formula & space group & case & theory & remark & result & observed \\
\hline
Hf8Sb3As & Amm2 & - & DFT-PBEsol & - & density of states within about 0.4 eV of the Fermi energy 0.608 states/eV per atom; ΔH$_{mix}$ relative to Hf$_2$As (I4/mmm) and Hf$_2$Sb (I4/mmm) 19.76 meV/atom & - \\
Al$_3$RhCa$_2$ & R$\bar{3}$m, rhombohedral & Ta substituting for Ca, 1 of 8 replaced & DFT-PBEsol & - & density of states within about 0.4 eV of the Fermi energy 0.577 states/eV per atom & - \\
Zn$_2$Ge$_2$P$_3$As & C2, monoclinic & - & DFT (LDA) & doubtful & electron effective mass m* 0.22 mₑ & - \\
Sb$_2$Se$_2$Te & R3m, rhombohedral & Ge substituting for Se (6-fold site), 1 of 14 replaced & DFT (LDA) & doubtful: it includes the strain energy of another functional's geometry & substitutional energy 1.69 eV & - \\
BaCu2Si & P63/mmc & (11-20) surface, 10.3 Å film & SG4 & doubtful: it includes the strain energy of another functional's geometry & surface energy γ 1.00 J/m2 & - \\
delafossite AgInO2 & R-3m & Ir substituting for In, 1 in 7 & DFT (LDA) & doubtful: it includes the strain energy of another functional's geometry & substitutional energy 2.65 eV & - \\
CoLaGe & P4/nmm, tetragonal & neutral Ge self-interstitial, cell size N$_{atoms}$ = 24 & DFT-PBEsol & - & max. displacement of host atoms 1.196 Å & - \\
ZnCd$_3$S$_4$ & P3m1, trigonal & neutral S vacancy (site 2 of 8), relative to the pure elements, supercell of 48 atoms & OFR2 & doubtful: it includes the strain energy of another functional's geometry & formation energy E$_f$ 2.77 eV & - \\
TaTi$_3$C$_2$ & R$\bar{3}$m, rhombohedral & B substituting for C (next to 6 Ti), 1 of 8 replaced & DFT-PBEsol & - & density of states within about 0.4 eV of the Fermi energy 0.651 states/eV per atom & - \\
Co$_8$Mn$_3$Si$_5$ & Pm$\bar{3}$m, cubic & neutral Co vacancy, cell size N$_{atoms}$ = 32 & DFT (r2SCAN) & - & average outward breathing displacement of the defect's nearest neighbours -0.033 Å; max. displacement of host atoms 0.144 Å & - \\
Ga$_2$AgAu$_7$Sb$_2$ & I4/mmm, tetragonal & neutral Au vacancy (10-fold site), cell size N$_{atoms}$ = 24 & OFR2 & - & density of states within about 0.4 eV of the Fermi energy 0.398 states/eV per atom & - \\
AuCuAg$_5$ & P2/m, monoclinic & - & vdW-DF & - & computed band gap 0.00 eV & - \\
tetragonal germanium dioxide & - & Mo substituting for Ge, 1 of 16 replaced & DFT (r2SCAN) & - & substitutional energy 0.11 eV & - \\
ScS (scandium monosulfide) & P6$_3$/mmc, hexagonal & Ti substituting for Sc, 1 of 18 replaced & hybrid DFT (HSE06) & doubtful: it includes the strain energy of another functional's geometry & substitutional energy 0.86 eV & - \\
AlGaPtSc & Cmc2$_1$, orthorhombic & (010) face, 9.7 Å thick & r2SCAN+SOC & - & density of states within about 0.2 eV of the Fermi energy 0.516 states/eV per atom & - \\
anti-ThCr2Si2-type BiLa$_2$O$_2$ & - & Nb substituting for Bi, 1 of 5 replaced & DFT (r2SCAN) & - & density of states within about 0.4 eV of the Fermi energy 0.322 states/eV per atom & - \\
Rh2O3 & Pbcn & (010) surface, 5.2 Å film & vdW-DF2 & - & computed band gap 0.00 eV & bulk Rh2O3 (I, R-3c): band gap = 1.4 eV \\
CoSnGe & F$\bar{4}$3m, cubic & (110) face, 18.7 Å thick & DFT (r2SCAN) & - & WF 4.60 eV & - \\
Mo$_3$K$_2$As$_3$ & P$\bar{6}$m2, hexagonal & vanadium substituting for Mo (site 2 of 2), 1 of 12 replaced & DFT (r2SCAN) & - & substitutional energy -0.24 eV & - \\
Ga$_5$FeRu$_4$ & P4/mmm, tetragonal & - & DFT (r2SCAN) & doubtful & mean atomic volume 13.4 Å3/atom & - \\
YNb3Fe8 & P3m1 & neutral Nb vacancy (next to 12 Fe, 1 Nb and 3 Y), 36-atom cell, from the pure elements & MACE-MPA-0 (machine-learned potential) & - & formation energy E$_f$ 0.85 eV & - \\
Ni$_5$PdTe$_6$Se$_2$ & R3m, rhombohedral & - & DFT (r2SCAN) & - & crystallographic density D$_x$ 7.416 g/cm^3; ⟨d$_{NN}$⟩ 2.465 Å; unit-cell parameter a 7.429 Å; c-axis length 18.60 Å; average nearest-neighbor distance around Se (CN = 4) 2.442 Å; average nearest-neighbor distance around Te (CN = 4) 2.558 Å & - \\
InGaSeTe & P63mc & Cd substituting for In, 1 in 8 & DD-PBE0 & - & computed largest eigenvalue gap in the neighborhood of the Fermi level 0.595 eV; computed E$_{gap}$ (HOMO-LUMO) 0.000 eV & - \\
half-Heusler IrZrAs & - & Fe substituting for Ir, 1 of 8 replaced & DFT-PBEsol & doubtful: the moment doesn't fit the electron count, so bands are partly filled on this k-mesh & total spin magnetic moment of the cell 0.624 μ_B; highest spin moment of any atom 0.439 μ_B & - \\
BeH$_2$ (beryllium hydride) & I$\bar{4}$2d, tetragonal & (110) face, 13.9 Å thick & hybrid DFT (HSE06) & - & surface energy γ 0.92 J/m2 & - \\
Zn$_5$SSe$_3$Te & R3m, rhombohedral & (11$\bar{2}$0) face, 8.0 Å thick & DFT-PBEsol & - & surface energy γ 0.35 J/m2 & - \\
HgTeCl & P$\bar{1}$, triclinic & - & r2SCAN+D3(BJ) & - & computed direct gap E$_g$,dir 1.139 eV & - \\
CaTlBr3 & P21/m & sheet, 2 layers & HISS+SOC & doubtful & electron effective mass m* 1.18 mₑ & - \\
WMo2Co2 & I4mm & (110) surface, 8.8 Å film & DFT-PBEsol & - & WF 4.93 eV & - \\
Cd$_4$S$_3$Se & Pmn2$_1$, orthorhombic & (010) face, 14.4 Å thick & DFT (r2SCAN) & - & computed band gap 1.64 eV & - \\
Ti$_2$SiAs$_3$ & P$\bar{4}$m2, tetragonal & Hf substituting for Ti, 1 of 8 replaced & DFT (r2SCAN) & - & substitutional energy -0.21 eV & - \\
SnGe$_2$N$_4$ & I$\bar{4}$2d, tetragonal & Bi substituting for Sn, 1 of 4 replaced & hybrid DFT (HSE06) & doubtful: the moment doesn't fit the electron count, so bands are partly filled on this k-mesh & computed largest eigenvalue gap in the neighborhood of the Fermi level 0.592 eV; computed E$_{gap}$ (HOMO-LUMO) 0.000 eV; total spin magnetic moment of the cell 0.750 μ_B; highest spin moment of any atom 0.131 μ_B & - \\